r2SCAN+rVV10 run on hydroxylated α-Al2O3(0001), with 15.3 bridging OH per nm², reaction O-H* + O-AlH2(NEtMe2)* → (O)2AlH(NEtMe2)* + H2 (later ligand exchange; following O-H* + AlH3(NEtMe2) → O-AlH2(NEtMe2)* + H2; the grafted Al is bonded to one O and one OH of the surface), 1.37 nm² cell finished: zero-point correction to the activation barrier = -0.13 eV
r2SCAN+rVV10 run on ZrO2(001) (monoclinic phase), hydroxylated with 7.5 bridging OH/nm², etch step *Zr + *OH + HI(g) → *Zr-I + H2O(g) (HI turning OH into H2O), 1.07 nm² cell finished: zero-point correction to the activation barrier (from the adsorbed state) = 0.00 eV, zero-point correction to the transition-state energy (relative to the separated reactants) = 0.03 eV, zero-point correction to the adsorption energy before reaction = 0.03 eV, zero-point correction to the reaction energy (from the separated reactants to the separated products) = 0.06 eV